Computed values

With DFT-HSE06, we obtain for Cs4 Cu4 Se1 Te3 (Cm, #8) a formation energy of -0.79 eV/atom.
Calculations on I1 N3 Rb2 (P4/mbm, #127) with DFT-r2SCAN yield a formation energy of -0.74 eV/atom.
Calculations on As1 La3 P4 Sc2 (Immm, #71) with DFT-PBEsol yield a formation energy of -1.43 eV/atom.
With PET-OMat-S (machine-learned potential), we obtain for Co1 Cu2 Ni1 Ru2 Ti6 (I4mm, #107) a formation energy of -0.39 eV/atom.